Calculated properties

Formula	Symmetry	Case	measured	Theory	Remark	Surface energy [J/m2]
HfTiN (hafnium titanium nitride)	Pmn2₁	(100)-oriented surface, 7.8 Å film	-	PBE	doubtful: it includes the strain energy of another functional's geometry	2.4
ordered Hg₀.₅Zn₀.₅S(112̄0) surface	P3m1	5.9 Å film	-	SevenNet-0 (machine-learned potential)	-	0.2
α-lanthanum carbide(110) surface	-	14.0 Å film	-	r2SCAN	-	0.7
rock-salt strontium monoxide(001) surface	-	10.4 Å film	-	SevenNet-0 (machine-learned potential)	-	0.5
MnAs	Pnma	(100) surface, 8.1 Å film	-	PBEsol	-	2.1
Si₃C(110) surface	Imm2	9.7 Å film	-	r2SCAN	-	1.6
Sc-Au compound ScAu₂	I4/mmm	(100)-oriented surface, 7.0 Å film	-	PBEsol	-	1.8
ScGaN2	P3m1	(11-20) surface, 5.1 Å film	-	PET-OMat-S (machine-learned potential)	-	1.4
β-elemental tin(110) surface	-	8.4 Å film	Sn (I41/amd): mean surface energy = 0.68 J/m² (at the melting point)	PBE	-	0.5
Ni-Cu compound NiCu₄	C2/m	(100)-oriented surface, 10.7 Å film	-	LDA (VWN)	doubtful: it includes the strain energy of another functional's geometry	2.3
LaSO	Cmce	(110) surface, 10.7 Å film	-	PBE	doubtful: it includes the strain energy of another functional's geometry	0.9
ordered Cd₀.₅Zn₀.₅O(112̄0) surface	P3m1	10.1 Å film	-	PBEsol+D3(BJ)	doubtful: it includes the strain energy of another functional's geometry	1.0
δ-titanium(II) hydride(111) surface	Fm3̄m	23.0 Å film	-	optB88-vdW	doubtful: it includes the strain energy of another functional's geometry	1.5
ordered Zr₀.₅Ti₀.₅O₂(100) surface	I4̄m2	7.8 Å film	-	LDA+U	doubtful: it includes the strain energy of another functional's geometry	1.0
alpha-PbO2-type tin(IV) oxide(100) surface	Pbcn	4.8 Å film	-	PBE+rVV10L	doubtful: it includes the strain energy of another functional's geometry	1.7
caesium triiodide(001) surface	Pnma	10.1 Å film	-	PET-OMAD-S (machine-learned potential)	-	0.1
KMnP	P4/nmm	(100) surface, 7.6 Å film	-	MACE-MPA-0 (machine-learned potential)	not the ground state	0.6
tantalum(III) nitride(101̄0) surface	P6̄2m	12.0 Å film	-	MACE-MPA-0 (machine-learned potential)	-	1.7
ordered HgSe₀.₅Te₀.₅(112̄0) surface	P3m1	9.1 Å film	-	PET-OMat-S (machine-learned potential)	-	0.1
TaNbN (tantalum niobium nitride)	P4/nmm	(100)-oriented surface, 7.9 Å film	-	PBEsol	doubtful: it includes the strain energy of another functional's geometry	2.7
niobium monoarsenide(110) surface	I4₁md	4.9 Å film	-	PBEsol	-	1.8
ordered Ta₀.₅Nb₀.₅N(112̄0) surface	P6̄m2	7.4 Å film	-	LDA	doubtful: it includes the strain energy of another functional's geometry	3.6
ZnHgSTe(112̄0) surface	P3m1	6.5 Å film	-	r2SCAN	-	0.2
Ca₄CTeI₂(010) surface	C2/m	8.3 Å film	-	PBEsol	doubtful: it includes the strain energy of another functional's geometry	0.5
Ga₂AsBi(112̄0) surface	P3m1	6.5 Å film	-	PET-OMat-S (machine-learned potential)	-	0.3
EuO	Fm-3m	(110) surface, 5.3 Å film	-	PBEsol	-	1.3
V₂N₃ (vanadium nitride)	P3̄m1	(101̄0)-oriented surface, 9.6 Å film	-	PET-OMAD-S (machine-learned potential)	-	2.4
Al₅InAs₆ (aluminum indium arsenide)	Cm	(010)-oriented surface, 18.3 Å film	-	PBE	doubtful: it includes the strain energy of another functional's geometry	0.7
strontium dibromide(100) surface	Pnma	11.5 Å film	-	PET-OMat-S (machine-learned potential)	-	0.1
hexagonal MnCoGe(112̄0) surface	-	6.1 Å film	-	PBEsol	doubtful: it includes the strain energy of another functional's geometry	2.1
Ce₂NAs(112̄0) surface	R3̄m	3.8 Å film	-	PET-OMat-S (machine-learned potential)	-	0.5
Au-Ag compound Au₄Ag	R3̄m	(101̄1)-oriented surface, 5.0 Å film	-	PBE+D4	doubtful: it includes the strain energy of another functional's geometry	1.4